First-principles data

Sc₂In₃GaN₆ (space group Pm, #6), neutral N monovacancy (VN) (next to 5 In and 1 Sc), 24-atom cell, from the pure elements by r²SCAN → formation energy 2.11 eV
RuCuAl₃ (space group I4mm, #107), neutral Cu monovacancy (VCu), 25-atom cell, from the pure elements by PBEsol → formation energy 0.77 eV
ScZrCu₁₀ (space group Pmmm, #47), neutral interstitial B atom (Bᵢ), 24-atom cell, from the pure elements by optPBE-vdW (remark: doubtful: it includes the strain energy of another functional's geometry) → formation energy 0.50 eV
K₃InCl₆ (space group R3̄, #148), neutral interstitial Cu atom (Cuᵢ), 30-atom cell, from the pure elements by r2SCAN+rVV10 (remark: doubtful: it includes the strain energy of another functional's geometry) → formation energy 1.86 eV